Simulation summary

| Crystal | Symmetry | Case | Functional | Remark | Result |
|---|---|---|---|---|---|
| clean W(110) | - | etch step NF3(g) → F (on 1 W) + NF2 (on 1 W) (NF3 breaking its N-F bond), 1.13 nm² surface cell | transition-state theory on RPBE//r2SCAN+rVV10 | not checked against measurements | log10 of the pseudo-first-order rate constant in s⁻¹ per free site, from the gas at 1 Torr and 600 °C 0.7 |
| amorphous SiO2 with 4.1 OH per nm² | - | bis(acetylacetonato)dicarbonylruthenium adsorbed on a full inhibitor layer of (dimethylamino)trimethylsilane (bound by SiMe3(NMe2) + H* → SiC3H9* + C2H7N; 2.8 per nm²), 1.45 nm² cell, gas at 10 Pa | transition-state theory on optB88-vdW//r2SCAN+rVV10 | not checked against measurements; one patch of a glass that a learned potential made; the slab has a lower form; with estimated vibrations | log10 of the fractional coverage of physisorbed or chemisorbed intact molecules in equilibrium with the gas at 250 °C, not counting reactions -4.5 |
| monoclinic ZrO2 | P21/c | interstitial Zr, charge -1, spin 1/2, about C1 symmetry, nucleus: Zr with 7 O at 2.04 to 2.34 Å, 4.19 Å from the atom with the most spin | HSE | hardly checked against measurements for such a metal; the orbital term is left out, and may be large; the isotropic part lacks core polarization | ⁹¹Zr dipolar hyperfine term T (A∥ = a_iso + 2T) 1.65 MHz |
| tetragonal Al₂Au₂Sr | P4/nmm | r2SCAN-relaxed structure | HSE | - | ρλ along the a axis at constant λ 10.9 ×10⁻¹⁶ Ω m²; resistivity–mean free path product for transport along c, constant-λ approximation 29.7 ×10⁻¹⁶ Ω m²; constant-mean-free-path ρλ (harmonic mean over the three principal axes) 13.8 ×10⁻¹⁶ Ω m² |
| MoO₂Cl₂* + SiH₃* → MoO₂Cl* + SiH₃Cl* step on the (110) surface of Mo₃Si with Si termination | - | - | rev-vdW-DF2 | - | Mo-Cl separation at the saddle point for the dissociating bond 3.34 Å; length of the forming Cl-Si bond in the transition state 2.39 Å; absolute value of the transition-state imaginary frequency, frozen slab 95 cm-1; net adsorbate charge at the transition state from Bader analysis -2.81 e; ZPE correction to Ea,fwd 0.02 eV |
| InGaZnO₄ in a low-density amorphous state at 5.24 g/cm³ | - | Zn atom (bonded to 4 O at 1.96 to 2.01 Å), pristine, quenched model 7 | LAK on r2SCAN geometries | such values missed their lab check; a learned potential made the glass; the sign means little, as η is near 1 | ⁶⁷Zn C_Q 16.1 MHz |
| GaN (wurtzite), Sb content 16.7% of cation sites | - | zero external stress, random alloy modelled by one Ga₄₀Sb₈N₄₈ SQS, no domain walls | LDA | not checked against measurements; the gap is narrow, which makes responses unsure | piezoelectric stress coefficient e33 0.16 C m⁻²; piezoelectric stress coefficient e31 -0.11 C m⁻²; piezoelectric stress coefficient e15 -0.30 C m⁻²; effective piezoelectric stress coefficient e31,f of a clamped film -0.16 C m⁻² |
| 4H-silicon carbide | - | boron incorporated on the carbon sublattice, 4H polytype, charge +1, spin 1, on the quasi-cubic site of C, about Cs symmetry, nucleus: Si with 3 C at 1.88 to 1.89 Å and 1 B at 1.93 Å, 1.93 Å from the atom with the most spin | PBEsol on HSE06 geometries | the ground state is unsure; the isotropic part lacks core polarization | isotropic part of the ²⁹Si hyperfine tensor 11.3 MHz; anisotropic ²⁹Si hyperfine constant b (A∥ = a + 2b) 0.27 MHz |
| C₂H₅* → CH₃* + CH₂* on TiSi(210) (Si-term., b < c < a) | - | - | optB88-vdW//rev-vdW-DF2 | not checked against measurements | reaction energy at infinite separation of the adsorbed species 0.04 eV |
| gas-phase ion-pair formation e⁻ + Ir(CNMe) → Ir⁺ + CNMe⁻ (as loosely held pieces) + e⁻ | - | CNMe: methyl isocyanide | PBE0-D3(BJ)//ωB97X-D3(BJ) | not checked against measurements; a ground state's spin is unsure | 0 K thermochemical limit for the reaction 12.02 eV |
| diamond cubic Si | Fd-3m | interstitial N, charge +1 | HSE | from a small supercell, whose images affect the defect strongly | shortest N–Si interatomic distance 1.69 Å; radial force constant of the shortest N–Si pair 24.0 eV/Å²; N–Si distance (2nd to 3rd nearest Si atoms) 1.78 Å; radial force constant kr between N and each of the 2nd to 3rd closest neighbouring Si atoms 12.7 eV/Å² |
| the gas-phase dissociative electron attachment e⁻ + SiCl2(NH3) → SiCl(NH3) + Cl⁻ | - | - | ωB97M-V//ωB97X-D3(BJ) | not checked against measurements | 0 K thermochemical limit for the reaction 0.97 eV |
| reaction ScHCp2* + H* → ScCp2* + H2* on Al/Sc-terminated Al3Sc(111) | - | - | optB88-vdW//rev-vdW-DF2 | this method puts whole depositions too far uphill | reaction energy at infinite separation of the adsorbed species 0.57 eV |
| P42/nmc-phase HfO₂ whose cation sites are 3.12% Gd and whose anion sites are 1.56% F | - | no applied stress, one SQS realization with cell contents Hf₃₁GdO₆₃F | GGA-PBEsol | not checked against measurements | short lattice constant of the pseudocubic cell 5.059 Å; intermediate pseudocubic lattice constant 5.059 Å; largest of the three pseudocubic cell lengths 5.181 Å |
| the reaction Ru(CH2CHCHCH2)(PhEt)(g) + 8 CH3OH(g) → Ru(s) + 8 CO(g) + 12 CH4(g) | - | PhEt: ethylbenzene | CCSD(T) with measured sublimation enthalpies | - | ΔrH(298 K) -3.93 eV |
| reaction Al(N(CH3)2)Cl* → AlCl* + N(CH3)2* on Al-terminated θ-CuAl2(001) | - | - | optB88-vdW//rev-vdW-DF2 | the same calculation in rev-vdW-DF2 missed its lab check; the surface itself rearranges | transition-state energy relative to the adsorbed reactant 1.05 eV |
| the gas-phase dissociative ionization e⁻ + RhCp(CO) → RhCp⁺ + CO + 2 e⁻ | - | - | ωB97M-V//ωB97X-D3(BJ) | not checked against measurements; a ground state's spin is unsure | 0 K thermochemical limit for the reaction 8.26 eV |
| gaseous Co(CO)2(NO)(NH3) | - | name: amminedicarbonyl(nitrosyl)cobalt | ωB97M-V//ωB97X-D3(BJ) | not checked against measurements; spin-contaminated; the ion is at best metastable | adiabatic electron affinity (EA_a) 0.34 eV; anion vertical detachment energy 0.97 eV |
| cubic AlOs | Pm3̄m | aluminum vacancy defect | r²SCAN | - | Ω_rel (supercell size: 108 sites) -6.3 Å^3 |
| amorphous HfO₂ with 6.7×10¹⁴ OH/cm² | - | CF3COOH adsorbed, 1.19 nm² supercell | r2SCAN+rVV10 | not checked against measurements; one patch of a glass that a learned potential made | molecular adsorption energy (negative if bound) -1.22 eV |
| As dangling bond, one As, one Ga and one In backbond, near the Al₂O₃/In₀.₅Ga₀.₅As(001) interface with As-terminated In₀.₅Ga₀.₅As | - | 1.3 Å into the In0.5Ga0.5As from interface 1, the upper As-terminated (001) face of In0.5Ga0.5As against Al2O3, total charge +1, reaction: As-H + H on an anion → bare As + H2 | r2SCAN + harmonic transition-state theory | one path at one site in one model; a lower spin state wasn't relaxed; only H's modes are counted; no tunnelling; not checked against measurements | reverse-rate isotope ratio, H over D, at T = 125 °C 3.3; reverse-rate isotope ratio, H over D, at T = 400 °C 2.5 |
| cubic copper (Cu) | Fm3̄m | fully relaxed (110)[11̄0] shear deformation | r²SCAN | this method missed its lab check | τ_ideal (true shear stress, first peak) 2.49 GPa; theoretical shear strength normalised by the shear modulus 0.085 |
| clean Si0.75Ge0.25(001)-2×1, strained to the lattice of Si (−1.0%) | - | reaction Al (adatom) + Si (top layer) → Al (top layer) + Si (adatom) (an adatom's exchange into the top layer), 2.36 nm² cell | RPBE//r2SCAN+rVV10 | not checked against measurements; one random arrangement of the alloy | ΔE‡ 1.29 eV; ΔE‡_rev 1.01 eV |
| Ir(111), with a quarter layer of O in fcc hollows (2×2) | - | reaction Pt(MeCp)Me3 → C9H15Pt* + H* (dissociative adsorption), 1.02 nm² surface cell | rev-vdW-DF2//r2SCAN+rVV10 | r2SCAN+rVV10 missed its lab check on barriers | energy barrier measured from the adsorbed state 0.99 eV; saddle-point energy relative to the separated reactants -0.20 eV; ΔE‡_rev 0.38 eV; overall barrier height, largest energy difference between any state and a later, higher one 0.99 eV |